{"compound": "amorphous InGaZnO4", "system": "In atom (bonded to 5 O; to 6 O without the defect; 3.88 Å from the defect) at interstitial H (charge -1; as H on metal; nearest metals Zn at 1.7 Å, Ga at 1.7 Å, Ga at 3.1 Å, In at 3.4 Å and In at 3.4 Å)", "method": "HSE06 on r2SCAN geometries", "remark": "such values missed their lab check, which had only other elements; a learned potential made the glass; usually not the lowest form at this charge; includes a lasting rearrangement of the glass", "quadrupole coupling C_Q of ¹¹⁵In [MHz]": -340}